OH-covered amorphous SiO$_2$ (4.1 nm⁻²), etch step (*O)3Si(OH) + HBr(g) → (*O)3SiBr + H2O(g) (HBr replacing OH), one Si at the site coordinated before the step to O at 1.59, 1.61, 1.64 and 1.65 Å, 1.45 nm² simulation cell by ωB97M-V//r2SCAN+rVV10 (remark: not checked against measurements; one patch of a glass that a learned potential made; one site of one small amorphous model; the surface is metastable, as it has a lower form) -> adsorption energy before reaction (negative if bound) -0.35 eV, reaction energy from the separated reactants to the separated products 0.55 eV, E(adsorbed products) − E(separated reactants) 0.34 eV, energy change on desorption of the gaseous product 0.21 eV
otherwise H-covered Si(001)-2×1 with rebonded SB steps, reaction SiH2I2(g) → SiH2I* + I* (dissociative adsorption) at two neighbouring rebonded atoms at a step's foot (bare Si and bare Si), 4.73 nm² cell by r2SCAN+rVV10 (remark: not checked against measurements) -> adsorption energy before reaction (negative if bound) -0.60 eV, energy of reaction, from isolated reactants to product -2.84 eV
Cl/Si(001)-(2×1), reaction SiH2(g) + Cl* → SiH2Cl* (insertion in a surface bond) at a surface Ge atom next to Ge, surface supercell of 2.36 nm² by RPBE//r2SCAN+rVV10 (remark: not checked against measurements; a structure isn't fully relaxed) -> adsorption energy before reaction (negative if bound) -1.02 eV, energy of reaction, from isolated reactants to product -2.63 eV
β-Si$_3$N$_4$(0001) terminated with 6.0 NH$_2$ and 6.0 NH groups per nm², reaction N-H* + MoF6 → N-MoF5* + HF (first ligand exchange), surface supercell of 1.50 nm² by rev-vdW-DF2//r2SCAN+rVV10 (remark: not checked against measurements) -> adsorption energy before reaction (negative if bound) -0.80 eV
otherwise H-covered Ge(110), reaction SiH2Cl2(g) → SiH2Cl* + Cl* (dissociative adsorption) at two bonded surface atoms (bare Ge and bare Ge), 1.36 nm² cell by RPBE//r2SCAN+rVV10 (remark: not checked against measurements) -> adsorption energy before reaction (negative if bound) 0.23 eV, energy of reaction, from isolated reactants to product -0.51 eV